{"formula": "Tl2Mg12Cd4InAlSe18", "sg": "Pm", "xc": "r²SCAN", "decomposition energy ΔEd (compound minus competing phases) [meV atom⁻¹]": 47, "cohesive energy [eV/atom]": 3.26}
{"formula": "Fe7Co2", "sg": "P-3m1", "xc": "r²SCAN", "formation energy of the most stable exchange antisite pair [eV]": -0.14}